Ti4Ge2Ni5Si [C2] / optB88-vdW / density of states within about 0.4 eV of the Fermi level 0.823 states/eV per atom
SrMg2Bi2(11-20) surface [P-3m1], 9.7 Å film / HSE06@PBE / calculated band gap 1.17 eV
MgCdSe2 [I-42d], neutral V_{Mg} center, 32-atom cell, from the pure elements / GGA-PBEsol / formation energy 4.91 eV
In4CN3 [Pm-3m], neutral N_{i} center, 32-atom cell / GGA-PBEsol (remark: doubtful) / density of states within about 0.4 eV of the Fermi level 0.237 states/eV per atom
Sr2CN2Cl2(100) surface [C2/m], 4.8 Å film / revPBE / electron affinity 1.07 eV
hexagonal hafnium diboride / GGA-PBEsol / lattice constant a 3.128 Å / lattice constant c 3.454 Å; vs expt.: a = 3.141 Å (hexagonal)
PtNiSi2 [Pmc2_1] / DFT-LDA / formation energy -0.67 eV per atom
ScLa2FeO6 [R-3] / GGA-PBEsol (remark: not the ground state; doubtful) / density 6.310 g/cm³ / mean distance to the nearest neighbour 2.086 Å / lattice constant a 5.661 Å / lattice constant c 13.50 Å
FeMo2 [P-3m1], (11-20) surface, 10.9 Å film / GGA-PBEsol / surface energy 2.84 J/m²
WSeTe, Cl_{Te} center in a sheet, 1 in 12 / DFT-LDA (remark: doubtful) / net spin moment of the cell 0.336 μB / largest spin moment on one atom 0.041 μB
InSb2Ga6Al3P12 [C2] / r2SCAN meta-GGA / density of states within about 0.4 eV of the Fermi level 0.117 states/eV per atom
chromium(II) selenide(11-20) surface [P6_3/mmc], 5.5 Å film / PET-OMat-S (machine-learned potential) (remark: not the ground state) / surface energy 0.50 J/m²
BeZnSnGeP4(100) surface [I-4], 8.1 Å film / revPBE / electron affinity 3.99 eV
Ta3VO10 [Amm2], neutral v_{Ta} center (site 3 of 3), 28-atom cell / LAK / net spin moment of the cell 5 μB / largest spin moment on one atom 0.975 μB
hexagonal sodium bismuthide(10-10) surface [P6_3/mmc], 4.7 Å film / DFT-LDA / electron affinity 2.74 eV
W2Mo3S3Se7 [Cm] / GGA-PBEsol / calculated widest gap near the Fermi level 0.885 eV / calculated gap between filled and empty levels 0.885 eV